First-principles data

formula  symmetry  system  functional  result  observed
CuCdAlTe3  Cm  -  r2SCAN  ρ 5.44 g/cm³; decomposition energy (negative if stable) 17 meV/atom; atomization energy per atom 3.02 eV/atom  -
Rh2Zn5  R-3m  -  r2SCAN  ρ 9.23 g/cm³; decomposition energy (negative if stable) 49 meV/atom; atomization energy per atom 2.97 eV/atom; density of states at the Fermi energy 0.20 per eV per atom  -
monocalcium aluminate  P2_1  -  r2SCAN  ρ 2.94 g/cm³; decomposition energy (negative if stable) 15 meV/atom; atomization energy per atom 6.26 eV/atom  CaAl2O4 (P21/c): density = 2945 kg/m³ (X-ray)
Y3GeN2  Cmcm  spin-unpolarized  r2SCAN+rVV10  ρ 5.77 g/cm³; atomization energy per atom 6.04 eV/atom; density of states at the Fermi energy 0.204 per eV per atom  -
Dy4Mg3Co2  P2/m  -  r2SCAN  ρ 6.51 g/cm³; decomposition energy (negative if stable) 0 meV/atom; density of states at the Fermi energy 0.66 per eV per atom  -
BaNi2Cu3  Cmcm  -  r2SCAN  ρ 7.48 g/cm³; decomposition energy (negative if stable) 34 meV/atom; atomization energy per atom 3.82 eV/atom; density of states at the Fermi energy 0.72 per eV per atom  -
AgMg2AlSe4  Pmn2_1  -  r2SCAN+rVV10  ρ 4.11 g/cm³; decomposition energy (negative if stable) 10 meV/atom; atomization energy per atom 3.75 eV/atom  -
LiAuS  Fddd  -  r2SCAN  ρ 6.83 g/cm³; decomposition energy (negative if stable) -7 meV/atom; atomization energy per atom 3.46 eV/atom  -
BaCr2As2  I4/mmm  -  r2SCAN  ρ 5.75 g/cm³; decomposition energy (negative if stable) -62 meV/atom; atomization energy per atom 3.69 eV/atom; density of states at the Fermi energy 0.56 per eV per atom  -
Ti4Cd3  I4/mmm  -  r2SCAN  ρ 6.78 g/cm³; decomposition energy (negative if stable) 2 meV/atom; atomization energy per atom 3.21 eV/atom; density of states at the Fermi energy 0.58 per eV per atom  -
ZnRhF6  R-3  -  r2SCAN  ρ 4.80 g/cm³; decomposition energy (negative if stable) -38 meV/atom; atomization energy per atom 3.57 eV/atom  -
Fe4Al3Si  P4/mmm  spin-unpolarized  r2SCAN  ρ 6.20 g/cm³; atomization energy per atom 4.42 eV/atom; density of states at the Fermi energy 1.104 per eV per atom  -
Gd3NSe3  Pnma  -  r2SCAN+rVV10  ρ 7.28 g/cm³; decomposition energy (negative if stable) -8 meV/atom; atomization energy per atom 5.79 eV/atom  -
Fe3Co  P-6m2  -  r2SCAN  ρ 7.98 g/cm³; decomposition energy (negative if stable) 284 meV/atom; atomization energy per atom 4.53 eV/atom; density of states at the Fermi energy 0.95 per eV per atom  -
TiIrO4  Cmmm  -  r2SCAN  ρ 7.94 g/cm³; decomposition energy (negative if stable) 72 meV/atom; atomization energy per atom 5.93 eV/atom; density of states at the Fermi energy 0.38 per eV per atom  -
dinickel germanide  Pnma  -  r2SCAN  ρ 9.10 g/cm³; decomposition energy (negative if stable) 3 meV/atom; atomization energy per atom 4.65 eV/atom; density of states at the Fermi energy 0.51 per eV per atom  -
KZnAsO4  I-4  -  r2SCAN  ρ 3.38 g/cm³; decomposition energy (negative if stable) 47 meV/atom; atomization energy per atom 4.06 eV/atom  -
Ba5Pb3  I4/mcm  -  r2SCAN  ρ 5.99 g/cm³; decomposition energy (negative if stable) 20 meV/atom; atomization energy per atom 3.06 eV/atom; density of states at the Fermi energy 0.21 per eV per atom  -
Li3MoO4  Pmmn  -  r2SCAN  ρ 3.67 g/cm³; decomposition energy (negative if stable) 26 meV/atom; atomization energy per atom 4.95 eV/atom; density of states at the Fermi energy 0.11 per eV per atom  -
Hf3Fe2Si3  Cmcm  -  PBEsol  ρ 10.21 g/cm³; decomposition energy (negative if stable) 23 meV/atom; density of states at the Fermi energy 0.78 per eV per atom  -
Li2MgSiSe4  I-4  -  r2SCAN  ρ 3.34 g/cm³; decomposition energy (negative if stable) 1 meV/atom; atomization energy per atom 3.59 eV/atom  -
spinel zinc gallate  -  -  r2SCAN+rVV10  ρ 6.23 g/cm³; atomization energy per atom 4.81 eV/atom  density = 6.1544 g/cm³
La2NiGa10  I4/mmm  -  r2SCAN  ρ 6.98 g/cm³; decomposition energy (negative if stable) -10 meV/atom; atomization energy per atom 3.69 eV/atom; density of states at the Fermi energy 0.23 per eV per atom  -
MnNi2  I41/amd  -  r2SCAN  ρ 8.30 g/cm³; decomposition energy (negative if stable) 41 meV/atom; atomization energy per atom 4.35 eV/atom; density of states at the Fermi energy 0.51 per eV per atom  -